Cu2MnSiS3Se in Cm by LDA => V/N 18.2 Å³ per atom
CoTiSi in Pnma, No. 62, -1% [100] uniaxial strain by r²SCAN => V/N 12.7 Å³ per atom
Ag2Cu4Pt in Imm2 by r²SCAN (remark: doubtful: two programs disagree under PBEsol) => length of lattice vector c 19.40 Å
NiCo5Ir in Cmcm, No. 63 by PBEsol => V/N 11.0 Å³ per atom
AsSb2Se4 in R-3m, No. 166 by r2SCAN+SOC (remark: doubtful: it includes the strain energy of another functional's geometry) => E_form -0.09 eV atom⁻¹
Cu2ScInS4 in P2221 by HSE06 => calculated smallest direct gap 2.163 eV
CuAg2F4 in Cmce, No. 64, (001)-plane biaxial strain: +1%, cell clamped out of plane by PBEsol => calculated electronic band gap 0.57 eV
YCa2SrTe4 in P2/m, No. 10 by HSE06 => density of states within about 0.2 eV of the Fermi energy 0.278 states/eV per atom, VRH shear modulus G 26.60 GPa, E_Hill 66.33 GPa, Hill-averaged Poisson ratio 0.247, longitudinal sound velocity vl (polycrystalline) 4.008 km/s, transverse wave speed cT in a polycrystalline solid 2.323 km/s